At the DFT-LDA level, the C_Ni[0] defect in Ca2NiAgC (space group P4/mmm, #123) (calculated in a cell of 30 atoms) shows a density of states within about 0.4 eV of the Fermi energy of 0.447 states/eV per atom.
At the DFT (PBEsol) level, a neutral B interstitial in Zr5CN4 (space group Immm) (30-atom cell) shows a density of states within about 0.4 eV of the Fermi energy of 0.292 states/eV per atom.
At the DFT (PBEsol) level, a neutral W vacancy (4-fold site) in W4C3 (space group I4/mmm) (35-atom cell) shows a density of states within about 0.4 eV of the Fermi energy of 0.402 states/eV per atom.
At the rev-vdW-DF2 level, BaAuSn3 (space group I4mm, #107) shows a density of states within about 0.4 eV of the Fermi energy of 0.318 states/eV per atom.
According to AM05, the V_Nb[0] defect in NbCoP (space group P31m, #157) (calculated in a cell of 27 atoms) has a density of states within about 0.4 eV of the Fermi energy of 0.796 states/eV per atom.
At the BEEF-vdW level, W substituting for Hf in Al4Hf2NbC6 (space group R-3m) (1 in 8) shows a density of states within about 0.4 eV of the Fermi energy of 0.184 states/eV per atom.
According to DFT (PBEsol), N substituting for S in Nb3S (space group C2) (1 in 8) has a density of states within about 0.4 eV of the Fermi energy of 0.633 states/eV per atom.
At the DFT (PBEsol) level, a neutral Rh vacancy in RhPtNiAl3 (space group P4mm) (24-atom cell) shows a density of states within about 0.4 eV of the Fermi energy of 0.419 states/eV per atom.
At the OFR2 level, the Bi_Te defect (site 3 of 4) in Nb2MoSe2Te4 (space group P3m1, #156) (1-in-16 replacement) (remark: doubtful: the cells may differ in a second way, such as a distortion that only some of them made, so their differences needn't come from the stated change) shows a density of states within about 0.4 eV of the Fermi energy of 0.604 states/eV per atom.
According to DFT-LDA, the Zr_Ta defect (next to 8 Co and 4 Ru) in Ta2Ru3Co3 (space group P-4m2, #115) (1-in-8 replacement) has a density of states within about 0.4 eV of the Fermi energy of 1.168 states/eV per atom.
At the MS0 level, Pt substituting for Ag (next to 12 Ag) in Ag2Al (space group P4/nmm) (1 in 16) (remark: doubtful) shows a density of states within about 0.4 eV of the Fermi energy of 0.369 states/eV per atom.
According to hybrid DFT (HSE06), the Al_As defect in Zr3CAs (space group Cmcm, #63) (1-in-6 replacement) has a density of states within about 0.4 eV of the Fermi energy of 0.391 states/eV per atom.
At the DFT (r2SCAN) level, Ga substituting for Ge (site 1 of 8) in Y4FeGe8 (space group Pmm2) (1 in 16) shows a density of states within about 0.4 eV of the Fermi energy of 0.420 states/eV per atom, a spin polarization around the Fermi energy of -19.96 % and a maximum local spin moment of 2.212 μB.
At the optB88-vdW level, CsRu2P2 (space group I4/mmm, #139) shows a density of states within about 0.4 eV of the Fermi energy of 0.492 states/eV per atom.
At the hybrid DFT (HSE06) level, a neutral Au interstitial in YAu2Si2 (space group I4/mmm) (25-atom cell) shows a density of states within about 0.4 eV of the Fermi energy of 0.213 states/eV per atom.
According to vdW-DF-cx, Y3PBi2 (space group P-3m1, #164) has a density of states within about 0.4 eV of the Fermi energy of 0.222 states/eV per atom.
At the r2SCAN-L level, the Ag_Cu defect in RuIrCuAl (space group P4mm, #99) (1-in-8 replacement) shows a density of states within about 0.4 eV of the Fermi energy of 0.735 states/eV per atom.
At the LAK level, TaNb2SiC4 (space group P3m1) shows a density of states within about 0.4 eV of the Fermi energy of 0.386 states/eV per atom.
At the rev-vdW-DF2 level, Hf3Zr3CN3 (space group Cm, #8) shows a density of states within about 0.4 eV of the Fermi energy of 0.536 states/eV per atom.
At the DFT-LDA level, Pb substituting for In in InTe (space group Fm-3m) (1 in 16) shows a density of states within about 0.4 eV of the Fermi energy of 0.414 states/eV per atom.
According to v2-sregTM, the Sc_Ga[0] defect (next to 8 Ga and 4 Hf) in ScHfGa6 (space group P4/mmm, #123) (calculated in a cell of 32 atoms) has a density of states within about 0.4 eV of the Fermi energy of 0.380 states/eV per atom.
According to DFT (r2SCAN), the Ir_Y[0] defect in Y2Ir3Ga (space group R-3m, #166) (calculated in a cell of 48 atoms) has a density of states within about 0.4 eV of the Fermi energy of 0.627 states/eV per atom.
At the hybrid DFT (HSE06) level, the W_Mo[0] defect in W2MoN3 (space group C2, #5) (calculated in a cell of 36 atoms) shows a density of states within about 0.4 eV of the Fermi energy of 0.446 states/eV per atom.
At the HSE12s level, CoAl11 (space group P-3m1, #164) shows a density of states within about 0.4 eV of the Fermi energy of 0.338 states/eV per atom, a spin polarization around the Fermi energy of 2.11 % and a maximum local spin moment of 1.875 μB.
According to hybrid DFT (HSE06), a vanadium dopant on a Hf site in HfTaB4 (space group P6/mmm, #191) (1-in-4 replacement) has a density of states within about 0.4 eV of the Fermi energy of 0.193 states/eV per atom, a spin polarization around the Fermi energy of 4.64 %, a net spin magnetization integrated over the cell of 1.939 μB and a maximum local spin moment of 1.686 μB.
At the optB88-vdW level, a neutral Y interstitial in YPdGa2Al4 (space group P4/mmm) (32-atom cell) shows a density of states within about 0.4 eV of the Fermi energy of 0.350 states/eV per atom.
According to DFT (r2SCAN), A15 Ta3Au has a density of states within about 0.4 eV of the Fermi energy of 1.075 states/eV per atom.
According to revTPSS, the C_N defect (next to 6 Sc) in ZrSc3N4 (space group Pm-3m, #221) (1-in-16 replacement) (remark: doubtful) has a density of states within about 0.4 eV of the Fermi energy of 0.139 states/eV per atom.
According to HISS, the Se_S defect (site 3 of 4) in In5S7 (space group C2/m, #12) (1-in-21 replacement) has a density of states within about 0.4 eV of the Fermi energy of 0.104 states/eV per atom.
At the N12 level, the Ir_Co defect (site 2 of 4) in Mg3HfCo8 (space group P3m1, #156) (1-in-24 replacement) shows a density of states within about 0.4 eV of the Fermi energy of 1.217 states/eV per atom, a spin polarization around the Fermi energy of -37.34 %, a net spin magnetization integrated over the cell of 21.87 μB and a maximum local spin moment of 1.149 μB.
At the DFT (r2SCAN) level, the Fe_Nb defect in WNbS4 (space group P-6m2, #187) (1-in-4 replacement) shows a density of states within about 0.4 eV of the Fermi energy of 0.176 states/eV per atom.
According to optPBE-vdW, the Cd_Si defect in orthorhombic platinum silicide (1-in-16 replacement) has a density of states within about 0.4 eV of the Fermi energy of 0.246 states/eV per atom.